Crystal, Space group, Method, Remark, Formation energy [eV per atom]
MgCd₂Zn₃O₆, P3m1, DFT-PBE, doubtful: it includes the strain energy of another functional's geometry, -1.41
Sn2SbS2I3, Cmc21, rev-vdW-DF2, -, -0.61